Calculations on the reaction AlH(Me-amd)* → Al(Me-amd)* + H* on Al/Sc-terminated Al3Sc(111) (Me-amd: N,N'-dimethylacetamidinate) with optB88-vdW//rev-vdW-DF2 (remark: the same calculation in rev-vdW-DF2 missed its lab check) yield an activation energy from the adsorbed reactant of 0.64 eV.

Calculations on the gas-phase dissociative ionization e⁻ + Ru(chd)(CO)3 → Ru(chd)(CO)2⁺ + CO + 2 e⁻ (chd: 1,3-cyclohexadiene) with PBE0-D3(BJ)//ωB97X-D3(BJ) (remark: not checked against measurements) yield a thermodynamic threshold (T = 0 K) of 8.68 eV.